formula & system & method & remark & stable charge with the Fermi level at the VBM of Al0.25Ga0.75N [e] & stable charge with the Fermi level at the CBM of Al0.25Ga0.75N [e] \\
\hline
N on O's site near the interface of SiO2 on the polar faces of Al0.25Ga0.75N & 2.2 Å into the amorphous SiO2 from interface 1, the metal face, (0001), of Al0.25Ga0.75N against SiO2, at a site bonded to 2 Si & TASK & one site in one model; shallow levels aren't counted; includes a wider rearrangement of the stack & 2 & -1 \\